[PET-OMat-S (machine-learned potential)] Mn12Ge5 (No. 155), neutral vacancy on the Mn sublattice (9-fold site), 34-atom host supercell, Mn-rich regime: ΔEf = 0.51 eV
[r²SCAN+D3(BJ)] Hf3Zr2S9Se (No. 156), neutral vacancy on the Zr sublattice (site 1 of 2), 45-atom supercell, referenced to the pure elements: ΔEf = 7.82 eV